Simulation summary

crystal  system  functional  remark  result
methylated amorphous SiO2 (a model of SiOCH), with 2.8 Si-CH3 and 1.4 OH per nm²  inhibitor layer of phenylphosphonic acid (bound by PhPO3H2 + OH* → PC6H6O3* + H2O), 1.45 nm² cell  ωB97M-V//r2SCAN+rVV10  r2SCAN+rVV10 missed its lab check on layers' densities and losses; another form might fill its gaps; one patch of a glass that a learned potential made; the slab may have a lower form; this layer may not form  reaction energy per added molecule (from 0 to 0.7 per nm²) -0.70 eV; reaction energy per added molecule (from 0.7 to 1.4 per nm²) 0.39 eV
bare (110)-oriented tantalum surface  ordered monolayer of the thiol C10H5F17S (R-SH → RS* + ½ H2, R = 1H,1H,2H,2H-perfluorodecyl)  rev-vdW-DF2  not checked against measurements; a small difference, which magnifies errors  reaction energy per added molecule (on going from 2.61 to 3.26 per nm², negative if favourable) -4.0 eV; reaction energy per added molecule (on going from 3.26 to 3.72 per nm², negative if favourable) -2.8 eV
Cu (111), bare  inhibitor layer of hexanethiol (bound by HexSH → C6H13S* + ½ H2), 1.48 nm² surface unit cell  r2SCAN+rVV10  this method missed its lab check on layers' densities and losses  reaction energy per added molecule (from 0 to 0.7 per nm²) -1.84 eV; reaction energy per added molecule (from 0.7 to 1.3 per nm²) -1.85 eV; reaction energy per added molecule (from 1.3 to 2 per nm²) -1.94 eV; reaction energy per added molecule (from 2 to 2.7 per nm²) -1.59 eV; reaction energy per added molecule (from 2.7 to 3.4 per nm²) -1.72 eV; reaction energy per added molecule (from 3.4 to 4 per nm²) -1.79 eV
a-Al₂O₃ with an OH site density of 7.2 sites/nm²  inhibitor layer of butylamine (bound by BuNH2 + OH* → C4H10N* + H2O), 1.11 nm² surface unit cell  r2SCAN+rVV10  this method missed its lab check on layers' densities and losses; one patch of a glass that a learned potential made; some protons have moved; the slab has a lower form  reaction energy per added molecule (from 0 to 0.9 per nm²) 0.06 eV; reaction energy per added molecule (from 0.9 to 1.8 per nm²) -0.42 eV; reaction energy per added molecule (from 1.8 to 2.7 per nm²) 0.29 eV
bare (110)-oriented tungsten surface  ordered monolayer of the thiol C2H6S (R-SH → RS* + ½ H2, R = ethyl)  r2SCAN+rVV10 on rev-vdW-DF2 geometries  not checked against measurements; a small difference, which magnifies errors  reaction energy per added molecule (on going from 3.54 to 4.04 per nm², negative if favourable) -2.5 eV; reaction energy per added molecule (on going from 4.04 to 4.72 per nm², negative if favourable) -2.6 eV
bare (0001)-oriented ruthenium surface  ordered monolayer of the phosphonic acid C4H11O3P (R-PO(OH)2 → RPO3H* + ½ H2, R = butyl)  optB88-vdW on rev-vdW-DF2 geometries  not checked against measurements; a small difference, which magnifies errors  reaction energy per added molecule (on going from 3.17 to 3.97 per nm², negative if favourable) -2.5 eV; reaction energy per added molecule (on going from 3.97 to 4.54 per nm², negative if favourable) -2.9 eV
2×1-reconstructed Ge(100) with both atoms of each dimer terminated by one H apiece  inhibitor layer of (dimethylamino)trimethylsilane (bound by SiMe3(NMe2) + H* → SiC3H9* + C2H7N), 1.28 nm² surface unit cell  HSE06-D3(BJ)//r2SCAN+rVV10  r2SCAN+rVV10 missed its lab check on layers' densities and losses; this layer may not form  reaction energy per added molecule (from 0 to 0.8 per nm²) -0.35 eV; reaction energy per added molecule (from 0.8 to 1.6 per nm²) -0.38 eV; reaction energy per added molecule (from 1.6 to 2.3 per nm²) -0.04 eV
bare anatase TiO2(101)  ordered monolayer of the sulfonic acid C4H10O3S (R-SO3H → RSO3* + H*, R = butyl, H* on a surface anion)  r2SCAN+rVV10 on rev-vdW-DF2 geometries  not checked against measurements; a small difference, which magnifies errors  reaction energy per added molecule (on going from 2.58 to 3.45 per nm², negative if favourable) -2.0 eV; reaction energy per added molecule (on going from 3.45 to 5.17 per nm², negative if favourable) -1.2 eV
Mo (110), bare  inhibitor layer of tris(dimethylamino)(methyl)silane (bound by SiMe(NMe2)3 → SiC5H15N2* + C2H6N*), 1.54 nm² surface unit cell  r2SCAN+rVV10  this method missed its lab check on layers' densities and losses  reaction energy per added molecule (from 0 to 0.7 per nm²) -3.69 eV; reaction energy per added molecule (from 0.7 to 1.3 per nm²) -3.00 eV; reaction energy per added molecule (from 1.3 to 2 per nm²) 2.57 eV
uncoated Cu₂O(111) substrate  ordered monolayer of the amine C10H6F17N (R-NH2 → RNH2*, R = 1H,1H,2H,2H-perfluorodecyl)  BEEF-vdW on rev-vdW-DF2 geometries  not checked against measurements; a non-stoichiometric surface may be more stable; a small difference, which magnifies errors; at one density or more, includes a rearrangement of the surface; at one density or more, the reference surface relaxed to a lower form  reaction energy per added molecule (on going from 1.61 to 2.15 per nm², negative if favourable) -1.9 eV
bare (0001)-oriented cobalt surface  ordered monolayer of the thiol C8H18S (R-SH → RS* + ½ H2, R = octyl)  optB88-vdW on rev-vdW-DF2 geometries  not checked against measurements; a small difference, which magnifies errors  reaction energy per added molecule (on going from 3.81 to 4.76 per nm², negative if favourable) -2.6 eV; reaction energy per added molecule (on going from 4.76 to 5.44 per nm², negative if favourable) -2.8 eV
clean (100) surface of TiN  inhibitor layer of benzotriazole (bound by benzotriazole → C6H4N3* + ½ H2), 1.78 nm² surface unit cell  RPBE//r2SCAN+rVV10  r2SCAN+rVV10 missed its lab check on layers' densities and losses; its electronic state is in doubt  reaction energy per added molecule (from 0 to 0.6 per nm²) -1.11 eV; reaction energy per added molecule (from 0.6 to 1.1 per nm²) -0.84 eV; reaction energy per added molecule (from 1.1 to 1.7 per nm²) -0.92 eV; reaction energy per added molecule (from 1.7 to 2.2 per nm²) -0.66 eV; reaction energy per added molecule (from 2.2 to 2.8 per nm²) 0.26 eV; reaction energy per added molecule (from 2.8 to 3.4 per nm²) -1.45 eV
clean (001) surface of monoclinic HfO₂  ordered monolayer of the carboxylic acid C12H24O2 (R-COOH → RCOO* + H*, R = undecyl, H* on a surface anion)  r2SCAN+rVV10 on rev-vdW-DF2 geometries  not checked against measurements; a small difference, which magnifies errors; at one density or more, includes a rearrangement of the surface  reaction energy per added molecule (on going from 2.53 to 3.79 per nm², negative if favourable) -3.3 eV
clean (001) surface of monoclinic WO₃  ordered monolayer of the sulfonic acid C12H26O3S (R-SO3H → RSO3* + H*, R = dodecyl, H* on a surface anion)  BEEF-vdW on rev-vdW-DF2 geometries  not checked against measurements; a small difference, which magnifies errors; at one density or more, protons moved, so the layer isn't quite the equation's product  reaction energy per added molecule (on going from 1.84 to 3.69 per nm², negative if favourable) -1.4 eV
amorphous MoO3 with 4.1 OH per nm² (a model of molybdenum's native oxide)  inhibitor layer of butanethiol (bound by BuSH + OH* → C4H9S* + H2O), 1.46 nm² cell  HSE06-D3(BJ)//r2SCAN+rVV10  r2SCAN+rVV10 missed its lab check on layers' densities and losses; one patch of a glass that a learned potential made; the full layer is unfavourable at 200 °C and 100 Pa; this layer may not form  reaction energy per added molecule (from 3.4 to 4.1 per nm²) 0.03 eV
hydroxylated monoclinic ZrO2(-111), with 4.5 bridging OH per nm²  inhibitor layer of butanal (bound by butanal + H* → C4H9O*), 1.33 nm² cell  rev-vdW-DF2//r2SCAN+rVV10  r2SCAN+rVV10 missed its lab check on layers' densities and losses  reaction energy per added molecule (from 0 to 0.8 per nm²) -1.33 eV; reaction energy per added molecule (from 0.8 to 1.5 per nm²) -1.27 eV; reaction energy per added molecule (from 1.5 to 2.3 per nm²) -1.32 eV; reaction energy per added molecule (from 2.3 to 3 per nm²) -1.18 eV; reaction energy per added molecule (from 3 to 3.8 per nm²) -0.49 eV